Calculated properties

According to r2SCAN+rVV10, SiSbTe3 (P21/m) has a volume of 29.5 Å³ per atom.